Simulation summary

Cs2RbCdF6 (C2/m) was studied in r²SCAN, where its energy of formation equals -2.53 eV per atom. Li5BrI4 (I4/mmm) was studied in r²SCAN, where its energy of formation equals -1.55 eV per atom. Within GGA-PBEsol, Ge2SeTe (I-42d) is found to have an energy of formation of 0.14 eV per atom. Within rVV10, Ta5NbS4 (Cmmm) is found to have an energy of formation of -0.67 eV per atom. Within PET-OMAD-S (machine-learned potential), WAgGa2 (P4/mmm) is found to have an energy of formation of 0.16 eV per atom. Within PET-OMat-S (machine-learned potential), NaMgSb (F-43m) is found to have an energy of formation of -0.44 eV per atom. MgTlO6I (P312) was studied in MACE-MPA-0 (machine-learned potential), where its energy of formation equals -1.15 eV per atom. Within r2SCAN+SOC, BaZrAs2 (P63/mmc) is found to have an energy of formation of -1.35 eV per atom. Ga6PAs4Sb (Pmm2) was studied in r2SCAN+D3(BJ) (remark: doubtful: it includes the strain energy of another functional's geometry), where its energy of formation equals -0.39 eV per atom. gallium(II) sulfide (R-3m) was studied in r2SCAN+D3(BJ), where its energy of formation equals -0.82 eV per atom. Measurements on GaS (P63/mmc) find a formation enthalpy of -50 kcal/mol (298 K). Within r2SCAN+D3(BJ), NaZnCl3 (Cmc21) is found to have an energy of formation of -1.70 eV per atom. Ca4N2HI (R-3m) was studied in PET-OMat-S (machine-learned potential), where its energy of formation equals -1.02 eV per atom. Li2CdGeS2Se2 (C2) was studied in r²SCAN, where its energy of formation equals -0.95 eV per atom. Within MS-B86bl, InSbS2 (P4/mmm) is found to have an energy of formation of -0.05 eV per atom. α-RbN3 (I4/mcm) was studied in r²SCAN, where its energy of formation equals -0.19 eV per atom. Measurements on it find a formation enthalpy of -0.29 kJ/mol. Ba5SnS6 (C2/m) was studied in HSE, where its energy of formation equals -1.97 eV per atom.